Simulation summary

| formula | case | method | remark | shift of the vacuum level by the adsorbate (relative to the adsorbate-free surface) [eV] |
|---|---|---|---|---|
| fluorinated monoclinic HfO2(001) surface with 7.6 bridging F atoms per nm² | intact adsorbed HCOOH, coverage 0.95 per nm² | r²SCAN on r²SCAN+rVV10 geometries | one of several forms of this termination; the surface is metastable, as it has a lower form | -0.51 |
| α-quartz SiO2(10-10) with 7.6 vicinal ≡Si-OH per nm² | reacted SiMe3(NMe2) (turned into C5H16NSi (with H from the slab, with no bond to the surface)), coverage 0.76 per nm² | r²SCAN on r²SCAN+rVV10 geometries | other products may be lower | -1.45 |
| AlN(10-10) with coadsorbed OH and H, one on each first-layer Al and N atom, respectively | intact adsorbed TiCl4, coverage 1.08 per nm² | r²SCAN on r²SCAN+rVV10 geometries | the surface is metastable, as it has a lower form | 1.25 |
| hydroxylated (-111) surface of monoclinic ZrO2 with 4.5 bridging OH groups per nm² | adsorbed product of the step O-H* + O-HfCl3* → (O)2HfCl2* + HCl (earlier: HfCl4 binds at O-H and loses Cl as HCl), coverage 0.75 per nm² | r²SCAN on r²SCAN+rVV10 geometries | the product may have lower forms | 1.35 |